First-principles data

- As2Se3 (arsenic triselenide) in C2/m, No. 12, Mo incorporated on the As sublattice, on the 4i site with 6 Se neighbours at a mean 2.68 Å: r²SCAN+rVV10 with HSE06 band edges (remark: less sure for a partly filled d or f shell; this method missed its lab check) (1+/0) level relative to the valence band maximum 0.39 eV, (1+/0) level's depth below the conduction band minimum 0.67 eV
- a vacancy of W in free-standing monolayer WS2 (2H) under 2% biaxial tension: HSE06 (remark: such values missed their lab check) (1-/2-) level relative to the valence band maximum 2.03 eV, (1-/2-) level's depth below the conduction band minimum -0.15 eV, (-1/-2) charge transition level relative to the vacuum level -4.00 eV
- Co atom dissolved interstitially in amorphous GeSe2, mean over cells' lowest sites: r²SCAN (remark: not checked against measurements; a learned potential made the glass; the guest binds to a flaw of the glass in some cells; inside a band) (2+/0) level relative to the valence band maximum -0.03 eV
- α-Al2O3 in R-3c, Fe on Al's site, net spin 4 μB at charge +1 and 5 μB at charge 0, in a metastable form at charge +1: DD-r²SCAN (1+/0) level relative to the valence band maximum 1.37 eV, (1+/0) level's depth below the conduction band minimum 8.78 eV
- HfZrO4 (HZO) in Pc, No. 7, N incorporated on the O sublattice, an ordered alloy, in its lowest form at each charge: DD-r²SCAN (remark: its two charges lie on unlike sites or axes; not checked against measurements) (1+/1-) level relative to the valence band maximum 2.16 eV, dε(+1/-1)/dP, referenced to the VBM -6 meV/GPa, pressure coefficient of EC − ε(+1/-1) 19 meV/GPa
- cubic yttrium oxide, interstitial Zn atom: G₀W₀@r²SCAN + r²SCAN relaxation energies (remark: a lower state may be missing; a charge may not be stable; the host's gap may be too narrow; not converged with the cell's size; not checked against measurements) (0/1-) level relative to the valence band maximum 5.46 eV
- InGaZnO4 (IGZO) in P2/m, No. 10, Zn vacancy defect, with its cations ordered, net spin 0 μB at charge 0 and 1 μB at charge -1, in a metastable form at charge 0: HISS (remark: one charge is never the lowest (negative U); may be a broken-symmetry spin state; this method missed its lab check) (0/1-) level relative to the valence band maximum 1.26 eV, (0/1-) level's depth below the conduction band minimum 2.78 eV
- MgO (magnesium oxide) in Fm-3m, No. 225, Cu incorporated on the Mg sublattice: r²SCAN with HSE06 band edges (remark: not converged with the cell's size; less sure for a partly filled d or f shell; a charge may not be stable; the carriers may be the host's own; the host's gap may be too narrow; this method missed its lab check) (2+/1+) level relative to the valence band maximum 0.08 eV, (2+/1+) level's depth below the conduction band minimum 6.46 eV